{"compound": "Zn₆S₂Se₃Te", "space_group": "Pm", "method": "r2SCAN", "harmonic mean of the directional hole effective masses [m₀]": 0.343}
{"compound": "sodium hexachloropalladate(IV) (Na₂PdCl₆)", "space_group": "R-3", "method": "vdW-DF-cx", "remark": "doubtful", "harmonic mean of the directional hole effective masses [m₀]": 1.493}
{"compound": "C7H7NO2S4", "space_group": "P21/c", "system": "at 1 GPa", "method": "HSE06+D3", "remark": "doubtful", "harmonic mean of the directional hole effective masses [m₀]": 4.417}
{"compound": "C6H18BGaO", "space_group": "P21/c", "method": "r2SCAN+D3(BJ)-ATM", "remark": "doubtful: the cell isn't fully relaxed", "harmonic mean of the directional hole effective masses [m₀]": 4.281}
{"compound": "Al₂TeSe₂", "space_group": "P1", "method": "MGGAC", "remark": "doubtful", "harmonic mean of the directional hole effective masses [m₀]": 0.836}
{"compound": "Mg₃HgN₂O", "space_group": "P4/mmm", "method": "HSE06", "remark": "doubtful", "harmonic mean of the directional hole effective masses [m₀]": 1.134}
{"compound": "CaMg5As4", "space_group": "P-3m1", "method": "LDA", "harmonic mean of the directional hole effective masses [m₀]": 0.206}
{"compound": "C₉H₇N₅", "space_group": "P-1", "method": "rVV10", "remark": "doubtful", "harmonic mean of the directional hole effective masses [m₀]": 4.166}
{"compound": "C₆HBr₂N₃O₆", "space_group": "C2", "method": "HSE06+D3", "remark": "doubtful", "harmonic mean of the directional hole effective masses [m₀]": 4.131}
{"compound": "C₁₄H₁₂O₈S₄", "space_group": "P-1", "system": "(001)-plane biaxial strain: +2%", "method": "rVV10", "harmonic mean of the directional hole effective masses [m₀]": 2.241}
{"compound": "ZnGa₄As₄S", "space_group": "R3m", "method": "r2SCAN", "harmonic mean of the directional hole effective masses [m₀]": 0.162}
{"compound": "K2Rb2TeSe", "space_group": "Imma", "method": "PBEsol", "remark": "doubtful", "harmonic mean of the directional hole effective masses [m₀]": 3.725}
{"compound": "K₂PdHg₂Cl₈", "space_group": "C2/m", "system": "(100)-plane biaxial strain: -1.5%", "method": "LDA", "remark": "doubtful: it relaxed to a cell whose proportions differ from the given one's by over 8%", "harmonic mean of the directional hole effective masses [m₀]": 1.603, "strain energy per atom [meV atom⁻¹]": 1.954, "average in-plane stress (tensile positive) [GPa]": -0.978}
{"compound": "Nb₂SbO₇F", "space_group": "Cmmm", "system": "(001) biaxial strain, ε_∥ = +3%, ε_⊥ = 0", "method": "PBEsol", "harmonic mean of the directional hole effective masses [m₀]": 2.415, "strain energy per atom [meV atom⁻¹]": 33.10, "average in-plane stress (tensile positive) [GPa]": 13.93}
{"compound": "germanium disulfide (GeS₂)", "space_group": "I-42d", "system": "(100)-plane biaxial strain: -1%", "method": "MS0", "harmonic mean of the directional hole effective masses [m₀]": 0.726}
{"compound": "La₂Hf₂SiO₉", "space_group": "C2/m", "method": "HLE16", "remark": "doubtful", "harmonic mean of the directional hole effective masses [m₀]": 3.292}
{"compound": "AgAuSnO₂", "space_group": "C2/c", "method": "WC", "remark": "doubtful", "harmonic mean of the directional hole effective masses [m₀]": 0.458}
{"compound": "AgBi₃O₆", "space_group": "P2/m", "method": "r2SCAN", "harmonic mean of the directional hole effective masses [m₀]": 2.665}
{"compound": "beta-magnesium orthosilicate", "system": "(001)-plane biaxial strain: +1.2%", "method": "PBEsol", "remark": "doubtful", "harmonic mean of the directional hole effective masses [m₀]": 2.241}
{"compound": "SiH₃F₂NOS", "space_group": "P-1", "system": "under an applied pressure of 0.5 GPa", "method": "HSE06+D3", "remark": "doubtful", "harmonic mean of the directional hole effective masses [m₀]": 3.075}
{"compound": "Pb4SnS2Se3", "space_group": "R-3m", "method": "r2SCAN+rVV10", "remark": "doubtful", "harmonic mean of the directional hole effective masses [m₀]": 0.111}
{"compound": "C₁₆H₁₁N₃", "space_group": "P-1", "system": "under an applied pressure of 3 GPa", "method": "rVV10", "harmonic mean of the directional hole effective masses [m₀]": 1.536}
{"compound": "CSe2", "space_group": "P42/mnm", "system": "+1.5% shear strain between [110] and [001]", "method": "PBEsol+D3", "remark": "doubtful", "harmonic mean of the directional hole effective masses [m₀]": 0.951}
{"compound": "SnSc₆Te₁₀", "space_group": "R-3m", "method": "rVV10", "remark": "doubtful: the gap is so narrow that the bands may be inverted", "harmonic mean of the directional hole effective masses [m₀]": 0.513}
{"compound": "HfZr3Se12", "space_group": "Cm", "system": "+1.5% uniaxial strain along [010]", "method": "r2SCAN+D3(BJ)", "harmonic mean of the directional hole effective masses [m₀]": 0.654, "strain energy per atom [meV atom⁻¹]": 2.073, "axial stress under uniaxial loading (tensile positive) [GPa]": 1.834}
{"compound": "Y₂ScBiS₆", "space_group": "C2/m", "system": "fixed Y₂LuScS₆ cell", "method": "r2SCAN", "harmonic mean of the directional hole effective masses [m₀]": 0.815}
{"compound": "PbH₃BrClF", "space_group": "Pnma", "system": "under an applied pressure of 4 GPa", "method": "WC", "harmonic mean of the directional hole effective masses [m₀]": 0.903}
{"compound": "RbKCu₄Cl₄I₂", "space_group": "Pm", "system": "(100)-plane biaxial strain: +4.5%", "method": "r2SCAN", "remark": "doubtful", "harmonic mean of the directional hole effective masses [m₀]": 5.044}
{"compound": "Al₂TaNbO₈", "space_group": "P2", "method": "PBEsol", "remark": "doubtful", "harmonic mean of the directional hole effective masses [m₀]": 1.549}
{"compound": "BSeS", "space_group": "P-1", "method": "r2SCAN", "harmonic mean of the directional hole effective masses [m₀]": 0.819}
{"compound": "CsRbP₂O₅", "space_group": "P1", "method": "PBEsol", "remark": "doubtful", "harmonic mean of the directional hole effective masses [m₀]": 5.906}
{"compound": "chalcopyrite-type zinc germanium phosphide", "experiment": "hole mass = 0.5 m_e (chalcopyrite)", "method": "vdW-DF2", "harmonic mean of the directional hole effective masses [m₀]": 0.090}